DFT results

r2SCAN+rVV10 predicts that Ba2SrTe3 [Immm] has a formation energy per atom of -2.08 eV/atom.
r2SCAN+rVV10 gives C13H10ClN3O3 [P-1, no. 2] a formation energy per atom of -0.21 eV/atom.
r2SCAN predicts that Ca3ZnGe5O14 [P321] has a formation energy per atom of -2.26 eV/atom.
r2SCAN predicts that La2OS2 [Cmc21, no. 36] has a formation energy per atom of -2.97 eV/atom.